DFT results

- Cd1 Ga2 Pt3 (space group P6/mmm, no. 191): phonons alone in r²SCAN, at 300 K r2SCAN electron mean free path at 300 K 16.0 nm
- As1 Mg1 Ni1 (space group F-43m, no. 216): phonons alone in r²SCAN, at 300 K r2SCAN electron mean free path at 300 K 6.4 nm
- B4 Ca1 Nb1 (space group P6/mmm, no. 191): phonons alone in r²SCAN, at 300 K r2SCAN electron mean free path at 300 K 4.8 nm
- Au1 La1 (space group Cmcm, no. 63): phonons alone in r²SCAN, at 300 K r2SCAN electron mean free path at 300 K 7.5 nm
- Li2CuP (space group P63/mmc): phonons alone in r²SCAN, at 300 K r2SCAN electron mean free path at 300 K 17.1 nm
- rhombohedral CaC6: phonons alone in r²SCAN, at 300 K r2SCAN electron mean free path at 300 K 7.5 nm
- ScBC (space group P-6m2): phonons alone in r²SCAN, at 300 K r2SCAN electron mean free path at 300 K 35.4 nm
- H4 In1 Th2 (space group I4/mcm, no. 140): phonons alone in r²SCAN, at 300 K r2SCAN electron mean free path at 300 K 9.6 nm
- As1 Cd2 K2 Sn1 (space group P4mm, no. 99): phonons alone in r²SCAN, at 300 K r2SCAN electron mean free path at 300 K 13.5 nm
- Na1 Pd2 (space group Fd-3m, no. 227): phonons alone in r²SCAN, at 300 K r2SCAN electron mean free path at 300 K 13.5 nm
- Ge1 Li1 Ni1 Zn1 (space group F-43m, no. 216): phonons alone in r²SCAN, at 300 K r2SCAN electron mean free path at 300 K 10.1 nm
- Al3 Ga2 Os1 Th3 (space group P-62m, no. 189): phonons alone in r²SCAN, at 300 K r2SCAN electron mean free path at 300 K 5.6 nm